* Si$_6$Ge$_5$C (No. 1): SevenNet-l3i5 (machine-learned potential) (remark: doubtful: the cell and its end members may not have kept one structure) energy of mixing from SiGe and SiC in the Cmc21 structure 16.11 meV/atom